Crystal & Symmetry & System & Functional & Remark & Result \\
\hline
MoP & P$\bar{6}$m2 & vacancy-mediated Mn diffusion, on P's site, paired with a vacancy of P & optB86b-vdW on r2SCAN geometries & the same calculation in r2SCAN missed its lab check; an upper bound & activation energy of diffusion at a fixed vacancy concentration 1.79 eV \\
fluorinated TiO$_2$(anatase)(001), 4.7 terminal F per nm², with 0.8 O per nm² replaced by 2 F each & - & reaction O(surface) + F2(g) → 2 F(surface) + 1/2 O2(g), 1.28 nm² cell & HSE06//r2SCAN+rVV10 & not checked against measurements; a rebuilt layer, which a real surface needn't reach & mean reaction energy between zero coverage and this coverage -4.34 eV \\
a-InGaZnO$_4$ obtained at a quenching rate of 270 K ps⁻¹ & - & In atom (bonded to 6 O; 3.93 Å from the defect) at an O vacancy with one H 4.0 Å away (charge +1; as H on metal; the missing O was bonded to 1 In and 2 Zn; the metals nearest to the vacant site are Zn at 1.8 Å, In at 2.2 Å, Zn at 2.3 Å, In at 2.8 Å and Ga at 3.1 Å) & DFT-r2SCAN & such values missed their lab check, which had only other elements; a learned potential made the glass; includes a lasting rearrangement of the glass & C_Q (e²qQ/h) of ¹¹⁵In -213 MHz; asymmetry η$_Q$ of the quadrupole coupling tensor 0.59 \\
reaction Rh(EtCp)(CO)2(g) + 0.1786 CH3CH2OH(g) → Rh(s) + 5/7 cyclo[C(CHCH3)CHCHCHCH](g) + 2.179 CH2CO(g) & - & - & r2SCAN+rVV10//rev-vdW-DF2 & this method missed its lab check, putting depositions too far uphill & ZPE-uncorrected reaction energy (electronic energies only) 3.00 eV; ΔG at 200 °C with each gas at 1 bar 1.42 eV; ΔG at 300 °C with each gas at 1 bar 1.14 eV; ΔG at 400 °C with each gas at 1 bar 0.86 eV \\
SiHCl$_3$ + SiF$_4$ → SiHCl$_2$F + SiClF$_3$ (gas-phase ligand exchange) & - & - & PW6B95-D3(BJ)//ωB97X-D3(BJ) & not checked against measurements & singlet TS enthalpy relative to isolated reactants (T = 298 K) 153.2 kJ mol⁻¹ \\
La substituting for Ta in a stack of amorphous Ta$_2$O$_5$ sandwiched between TiN(001) electrodes, with 5.2 nm⁻² of excess O & - & 2.9 Å from the electrode's outer plane at interface 1, at a site bonded to 1 N + 6 O, 8.6×10¹³ per cm² & DFT-r2SCAN & one site in one model; includes a wider rearrangement of the stack; another form of the defect shifts it differently; only its sign was checked against measurements & electron injection barrier shift (positive = EWF increase) 0.03 eV \\
amorphous multicomponent oxide with In, Ga and Zn cations in a mole ratio of 4:1:1 & - & O atom (bonded to 2 In and 1 Ga; 3.11 Å from the defect) at interstitial H (charge -1; as a hydroxyl; nearest metals Zn at 2.4 Å, In at 2.7 Å, In at 3.1 Å, Ga at 3.1 Å and Ga at 3.2 Å) & LAK on r2SCAN geometries & such values missed their lab check; a learned potential made the glass; it may ionize in a larger cell; metals trap two of the electrons, and in HSE06 such forms are almost never as stable as charge +1; includes a lasting rearrangement of the glass & C_Q(¹⁷O) 4.74 MHz \\
4H-SiC & P63mc & Cu on Si's site, 4H polytype, hexagonal (h) Si site, charge -2, 1 unpaired electron, no free-carrier scattering, averaged over directions & r2SCAN + T-matrix and Boltzmann transport & this method missed its lab check on dopants that give free carriers; the defect's scattering is probably a little low; leaves out scattering by the defect's spin or reorientation; rough, as it's largely extrapolated to long waves; rough, as its electronic state depends on the k-points; sensitive to a small gap between the defect's levels & κ$_L$ at 300 K with 1 × 10²¹ defects/cm³ 59.4 W/m·K \\